CdAs₂ (I4₁22) was studied in r²SCAN, where its mean atomic volume equals 25.4 Å³ per atom.
Within r2SCAN+rVV10, YBi₃O₄Se₂ (Amm2) (biaxial ε_∥ = -1%, (001) plane) is found to have a mean atomic volume of 17.8 Å³ per atom.
Within HSE06+D3(BJ), POF (Pna2₁) is found to have a mean atomic volume of 16.7 Å³ per atom.
HfZr₃Pd₂ (P4mm) (at a pressure of 8 GPa) was studied in r2SCAN+SOC, where its mean atomic volume equals 18.8 Å³ per atom.